Simulation summary

formula  space group  system  method  lowest optical phonon at the zone centre (negative if imaginary) [cm⁻¹]
Cu3Au-type Mn3Ge  -  uniaxial strain ∥ [001]: -1.2%  DFT (PBEsol)  185.2
Zn2CdHgS3Se  Pm  (001) plane strained biaxially by +1.2%  DFT (PBEsol)  28.33